Calculated properties

Within r²SCAN, MoFeGe (Pnma) is found to have a calculated VBM–CBM gap of 0.00 eV.

monoclinic Be2AlGe2N5 (P2_1, No. 4) was studied in r²SCAN, where its calculated VBM–CBM gap equals 4.19 eV.